When bis(cyclopentadienyl)ruthenium adsorbed on a full inhibitor layer of trimethoxy(propyl)silane (bound by Si(nPr)(OMe)3 → SiC6H15O3* + ½ H2; 1.9 per nm²) on clean Ru(0001) surface (1.57 nm² supercell) is calculated with optB88-vdW//r2SCAN+rVV10 (remark: not checked against measurements), the molecular adsorption energy (negative if bound) is -0.86 eV. When C at an interstitial site near the interface between (11$\bar{2}$0)-oriented 4H-SiC and its SiO$_{2}$ overlayer (within the a-SiO$_{2}$ film, 0.9 Å away from interface no. 1, (1 C, 2 Si)-coordinated at net charge +2, (1 C, 2 Si)-coordinated at net charge -2) is calculated with r2SCAN meta-GGA (remark: one site in one model; includes a wider rearrangement of the stack; the defect moves or rebonds away from this site; the same calculation in HSE06 missed its lab check), the thermodynamic charge-state transition energy (0/-1) measured from the valence band top of 4H-SiC is 1.83 eV.